Simulation summary

- tetragonal CoFeSn2Zr2 (#90): DFT-r2SCAN net moment 0.28 μB/atom
- Y2Ni3Cu (P63/mmc), neutral Y vacancy, 36-atom cell: vdW-DF2 density of states within about 0.4 eV of the Fermi level 0.601 states/eV per atom
- triclinic AsNbO4 (#2), Si_As, 1 in 6: r2SCAN+rVV10 substitution energy -1.63 eV
- monoclinic Sn2Ag4Ba3 (#12): DFT-HSE06 density of states within about 0.2 eV of the Fermi level 0.463 states/eV per atom